Calculated properties

We ran r2SCAN+rVV10 on the reaction Si-C + H2S → Si-SH + H-C of one molecule with one Si-C bond in H-containing amorphous SiOCN (11 at.% H, simulated as Si40O40N18C10H14) (at one 1.86 Å bond picked as typical, with the attacked Si bonded to 2 O, 1 N and 1 C, and the leaving C to 2 H and 2 Si at angles of 109°, 110° and 112° to the bond, with the molecule beside it, before it reacts) (remark: the glass is a bond-switching model) and found that its Bader charge of the attacked Si is 3.12 e, its Bader charge of the leaving C is -1.48 e, its Bader charge of the molecule's S is 0.03 e and its Bader charge of the transferred H is -0.01 e. We ran r2SCAN+rVV10 on the reaction Si-N + H2 → Si-H + H-N of one molecule with one Si-N bond in amorphous Hf2Si2O5N2 (at one 1.68 Å bond picked for a low transition state, with the attacked Si bonded to 2 O and 2 N, and the leaving N to 2 Si and 1 Hf at angles of 121° and 128° to the bond, at the transition state) (remark: a learned potential made the glass; other bonds change too; the attacked bond doesn't fully break) and found that its Bader charge of the attacked Si is 3.20 e, its Bader charge of the leaving N is -2.01 e, its Bader charge of the molecule's attacking H is -0.42 e and its Bader charge of the transferred H is 0.37 e. When the reaction Si-C + H2S → Si-SH + H-C of one molecule with one Si-C bond in amorphous organosilica (SiCOH) with a quarter of its siloxane linkages replaced by Si-CH2-Si (represented by Si32C16O48H32) (at one 1.9 Å bond picked for a low product, with the attacked Si bonded to 1 O and 3 C, and the leaving C to 2 H and 2 Si at angles of 108°, 109° and 117° to the bond, in the product) is calculated with r2SCAN+rVV10 (remark: the glass is a bond-switching model), the Bader charge of the attacked Si is 2.89 e, the Bader charge of the leaving C is -0.78 e, the Bader charge of the molecule's S is -0.69 e and the Bader charge of the transferred H is 0.01 e. When the reaction Si-O + H2 → Si-H + H-O of one molecule with one Si-O bond in densified a-SiO2 (one 1.62 Å bond taken as typical, in a 137° Si–O–Si linkage with 4 O on the attacked Si and 2 Si on the leaving-group O, reactant state with the molecule nearby) is calculated with r2SCAN+rVV10 (remark: the glass is a bond-switching model), the Bader charge of the attacked Si is 3.27 e, the Bader charge of the leaving O is -1.63 e, the Bader charge of the molecule's attacking H is 0.03 e and the Bader charge of the transferred H is -0.02 e.